Simulation summary

amorphous InGaZnO4 cooled from the melt at 3 K/ps, In atom (bonded to 5 O; to 6 O without the defect; 3.60 Å from the defect) at interstitial H (charge -1; as a hydroxyl; nearest metals Ga at 2.4 Å, Ga at 2.5 Å, Zn at 2.5 Å, Ga at 2.8 Å and In at 2.8 Å); HSE06 on r2SCAN geometries (remark: such values missed their lab check, which had only other elements; a learned potential made the glass; the structure isn't a minimum in HSE06; metals trap two of the electrons, and in HSE06 such forms are almost never as stable as charge +1; includes a lasting rearrangement of the glass; the sign means little, as η is near 1); indium-115 quadrupolar coupling C_Q -146 MHz